DFT results

trigonal silver yttrium molybdate (P3̄m1) was studied in HSE, where its density equals 4.158 g/cm³, its mean distance to the nearest neighbour equals 1.860 Å, its lattice constant a equals 5.956 Å, its lattice constant c equals 6.716 Å and its mean distance from the Y site to its 6 nearest neighbours equals 2.246 Å. Within GGA-PBEsol, NaNi2In2 (C2/m) is found to have a density of 6.305 g/cm³, a mean distance to the nearest neighbour of 2.556 Å, a lattice constant a of 10.58 Å, a lattice constant b of 3.900 Å, a lattice constant c of 4.836 Å and a β of the conventional cell of 102.3 °. Within HSE, tetragonal copper aluminum titanium selenide CuAlTiSe₄ (I4̄) is found to have a density of 4.417 g/cm³, a mean distance to the nearest neighbour of 2.403 Å, a lattice constant a of 5.613 Å, a lattice constant c of 10.84 Å and a mean distance from the Cu site to its 4 nearest neighbours of 2.454 Å. monoclinic Sc₂In₂Sb₃F₃ (C2) was studied in r²SCAN, where its density equals 4.807 g/cm³, its mean distance to the nearest neighbour equals 2.419 Å, its lattice constant a equals 12.08 Å, its lattice constant b equals 6.362 Å, its lattice constant c equals 7.581 Å and its β of the conventional cell equals 118.4 °. Within GGA-PBEsol, MoCo3 (I4/mmm) is found to have a density of 10.11 g/cm³, a mean distance to the nearest neighbour of 2.511 Å, a lattice constant a of 3.554 Å, a lattice constant c of 7.097 Å and a mean distance from the Mo site to its 12 nearest neighbours of 2.512 Å. Within GGA-PBEsol, tetragonal calcium praseodymium scandium oxide CaPr₂Sc₂O₇ (I4/mmm) is found to have a density of 5.357 g/cm³, a mean distance to the nearest neighbour of 2.132 Å, a lattice constant a of 3.994 Å, a lattice constant c of 20.36 Å and a mean distance from the Ca site to its 12 nearest neighbours of 2.936 Å. rhombohedral Hg₃Zn₄S₅Se₂ (R3m) was studied in r²SCAN, where its density equals 6.077 g/cm³, its mean distance to the nearest neighbour equals 2.413 Å, its lattice constant a equals 3.987 Å, its lattice constant c equals 70.36 Å and its mean distance from the Hg site to its 4 nearest neighbours equals 2.585 Å. Within r²SCAN, Ba3SrPd2O6 (C2) is found to have a density of 6.602 g/cm³, a mean distance to the nearest neighbour of 2.234 Å, a lattice constant a of 5.557 Å, a lattice constant b of 13.20 Å, a lattice constant c of 5.557 Å and a β of the conventional cell of 94.03 °.